Computed values

1. PuCd3 (space group Pm-3m): DFT (r2SCAN) (remark: not the ground state) mean density of states in a window of roughly ±0.4 eV centred on E$_{F}$ 1.657 states/eV per atom, maximum site-projected spin moment 5.574 μ_B
2. W$_{3}$Ta$_{5}$N$_{6}$ (space group C2/m): HSE12+SOC mean density of states in a window of roughly ±0.4 eV centred on E$_{F}$ 0.284 states/eV per atom
3. Sr2ZrBiO6 (space group P21/c): DFT-PBEsol mean density of states in a window of roughly ±0.4 eV centred on E$_{F}$ 0.208 states/eV per atom
4. Al$_{3}$B$_{3}$Sb$_{4}$As$_{2}$ (space group P3m1), -2.4% (0001) biaxial strain, out-of-plane dimension fixed: r²SCAN+SOC mean density of states in a window of roughly ±0.4 eV centred on E$_{F}$ 0.128 states/eV per atom, E$_{strained}$ − E$_{unstrained}$ 14.52 meV atom⁻¹, avg. in-plane stress (+ = tension) -4.415 GPa